Simulation summary

When AuNi₂In in I4̄m2, No. 119 is calculated with GGA-PBEsol (remark: without LO-TO splitting), the highest-frequency Γ mode without LO–TO splitting is 207 cm^-1.

When NaBrF₂ in P6₃/mmc, No. 194 (4 GPa) is calculated with PET-OMAD-S (machine-learned potential) (remark: without LO-TO splitting), the highest-frequency Γ mode without LO–TO splitting is 543 cm^-1.

When Ti₂WPd in P4/mmm, No. 123 is calculated with HSE (remark: without LO-TO splitting), the highest-frequency Γ mode without LO–TO splitting is 307 cm^-1.

We ran r²SCAN on BaScSiF in P4/nmm, No. 129 (biaxially strained by -0.75% in the (100) plane) (remark: without LO-TO splitting) and found that its highest-frequency Γ mode without LO–TO splitting is 320 cm^-1.

We ran GFN1-xTB (tight binding) on ordered Sn₀.₃Si₀.₇ in I4̄m2, No. 119 (remark: without LO-TO splitting) and found that its highest-frequency Γ mode without LO–TO splitting is 436 cm^-1.

We ran GGA-PBEsol on Sc₃IrGa₂AlGe₂ in Amm2, No. 38 (remark: without LO-TO splitting) and found that its highest-frequency Γ mode without LO–TO splitting is 344 cm^-1.

We ran SevenNet-l3i5 (machine-learned potential) on Ti₃Ir₂PdGaAl₂ in Amm2, No. 38 (remark: without LO-TO splitting) and found that its highest-frequency Γ mode without LO–TO splitting is 328 cm^-1.

We ran PET-OMat-S (machine-learned potential) on In₂Al₂N₃Sb in Pm, No. 6 (biaxially strained by +3% in the (100) plane) (remark: without LO-TO splitting) and found that its highest-frequency Γ mode without LO–TO splitting is 667 cm^-1.

When Ba₂ReH₇ in Cm, No. 8 (biaxially strained by -1.6% in the (001) plane) is calculated with GGA-PBEsol (remark: without LO-TO splitting), the highest-frequency Γ mode without LO–TO splitting is 2012 cm^-1.

When Ag₆InSn in P6̄m2, No. 187 is calculated with MACE-MPA-0 (machine-learned potential) (remark: without LO-TO splitting), the highest-frequency Γ mode without LO–TO splitting is 134 cm^-1.

We ran PET-MAD-S 1.6 (machine-learned potential) on LaCu₂Al in R3̄m, No. 166 (remark: without LO-TO splitting) and found that its highest-frequency Γ mode without LO–TO splitting is 305 cm^-1.

We ran HSE on CaZrHf₂O₇ in C2, No. 5 (biaxially strained by +2% in the (001) plane) (remark: without LO-TO splitting) and found that its highest-frequency Γ mode without LO–TO splitting is 828 cm^-1.

When MgHfSiO₅ in Cc, No. 9 (8 GPa) is calculated with r²SCAN (remark: without LO-TO splitting), the highest-frequency Γ mode without LO–TO splitting is 1038 cm^-1.

When SnSe2 in P21 is calculated with SevenNet-0 (machine-learned potential) (remark: without LO-TO splitting), the highest-frequency Γ mode without LO–TO splitting is 221 cm^-1.

When orthorhombic mercury oxide (biaxially strained by +2% in the (001) plane) is calculated with LDA (remark: without LO-TO splitting), the highest-frequency Γ mode without LO–TO splitting is 588 cm^-1.

When WRuSi₂ in P6̄m2, No. 187 is calculated with BEEF-vdW (remark: without LO-TO splitting), the highest-frequency Γ mode without LO–TO splitting is 425 cm^-1.